RPBE//r2SCAN+rVV10 gives the reaction Sc* + 3 F* + 3 Hacac(g) → Sc vacancy + Sc(acac)3(g) + 3 HF(g) at a top Sc atom (originally bonded to 6 F) on ScF3(100) at its sixfold site (1.62 nm² cell) (remark: r2SCAN+rVV10 missed its lab check on which materials etch; includes a rearrangement of the surface; the vacancy's form may be peculiar to r2SCAN+rVV10) an energy of the overall reaction per atom removed of 3.81 eV.
rev-vdW-DF2//r2SCAN+rVV10 predicts that the reaction Ga* + 3 F* + 2 Hdmae(g) → Ga vacancy + GaF(dmae)2(g) + 2 HF(g) (dmae = 2-dimethylaminoethoxide) at a top Ga atom (originally bonded to 3 F and 2 O) on fluorinated β-Ga₂O₃ (010) surface with an F coverage of 11.6 nm⁻² (periodic surface cell, 1.37 nm² in area) (remark: r2SCAN+rVV10 missed its lab check on which materials etch; the surface is metastable, as it has a lower form) has an energy of the overall reaction per atom removed of 2.76 eV.
HSE06-D3(BJ)//r2SCAN+rVV10 gives the reaction In* + 3 F* + Si(CH3)3(OCH3)(g) → In vacancy + InF2(OCH3)(g) + SiF(CH3)3(g) at a top In atom (originally bonded to 6 F) on InF3(01-12) (1.17 nm² cell) (remark: r2SCAN+rVV10 missed its lab check on which materials etch) an energy of the overall reaction per atom removed of 4.63 eV.
ωB97M-V//r2SCAN+rVV10 predicts that the reaction Sn* + 4 F* + 2 pyridine(g) → Sn vacancy + SnF4(py)2(g) (py = pyridine) at a top Sn atom (originally bonded to 6 F) on SnF₄(001) facet (periodic surface cell, 1.65 nm² in area) (remark: not checked against measurements) has an energy of the overall reaction per atom removed of 1.67 eV.
RPBE//r2SCAN+rVV10 predicts that the etch reaction MgCl2(s) + NH3(g) → MgCl(NH2)(g) + HCl(g) of MgCl₂(s) [R-3m] (remark: only r2SCAN+rVV10 has a lab check's verdict) has an energy of the overall reaction per atom removed of 2.98 eV.
RPBE//r2SCAN+rVV10 gives the etch reaction NiCl2(s) + 2 N2H4(g) → NiCl2(N2H4)2(g) of NiCl₂(s) [R-3m] (remark: only r2SCAN+rVV10 has a lab check's verdict; another spin state is close in energy) an energy of the overall reaction per atom removed of -1.18 eV.
r2SCAN+rVV10 predicts that the reaction Hf* + 4 F* + 2 SiBr4(g) → Hf vacancy + HfF2Br2(g) + 2 SiFBr3(g) at a top Hf atom (originally bonded to 6 F) on a-HfF₄ (periodic surface cell, 1.39 nm² in area) (remark: this method missed its lab check on which materials etch; one site of one small amorphous model) has an energy of the overall reaction per atom removed of 2.26 eV.
HSE06-D3(BJ)//r2SCAN+rVV10 predicts that the reaction Zr* + 4 F* + 2 SiBr4(g) → Zr vacancy + ZrF2Br2(g) + 2 SiFBr3(g) at a top Zr atom (originally bonded to 6 F) on (1̄11) face of β-ZrF₄ (periodic surface cell, 1.80 nm² in area) (remark: r2SCAN+rVV10 missed its lab check on which materials etch) has an energy of the overall reaction per atom removed of 1.85 eV.
RPBE//r2SCAN+rVV10 gives the reaction Al* + 3 F* + 3 H2O(g) → Al vacancy + Al(OH)3(g) + 3 HF(g) at a top Al atom (originally bonded to 3 O and 3 F) on fluorinated α-Al₂O₃(0001) with 15.3 F/nm² (periodic surface cell, 1.37 nm² in area) (remark: r2SCAN+rVV10 missed its lab check on which materials etch) an energy of the overall reaction per atom removed of 3.92 eV.
HSE06-D3(BJ)//r2SCAN+rVV10 predicts that the etch reaction 1/2 Y2O3(s) + 3 Hacac(g) → Y(acac)3(g) + 1.5 H2O(g) of Y₂O₃(s) [Ia-3] (remark: only r2SCAN+rVV10 has a lab check's verdict) has an energy of the overall reaction per atom removed of -0.13 eV.
rev-vdW-DF2//r2SCAN+rVV10 gives the reaction Zn* + 2 F* + HBr(g) → Zn vacancy + ZnFBr(g) + HF(g) at a top Zn atom (originally bonded to 4 F and 1 O) on surface-fluorinated wurtzite ZnO(101̄0), θ(F) = 11.9 nm⁻² (periodic surface cell, 1.34 nm² in area) (remark: r2SCAN+rVV10 missed its lab check on which materials etch; the surface is metastable, as it has a lower form) an energy of the overall reaction per atom removed of 1.43 eV.
rev-vdW-DF2//r2SCAN+rVV10 predicts that the reaction Zn* + 2 F* + HI(g) → Zn vacancy + ZnFI(g) + HF(g) at a top Zn atom (originally bonded to 5 F) on ZnF2(110) (1.65 nm² cell) (remark: r2SCAN+rVV10 missed its lab check on which materials etch) has an energy of the overall reaction per atom removed of 2.22 eV.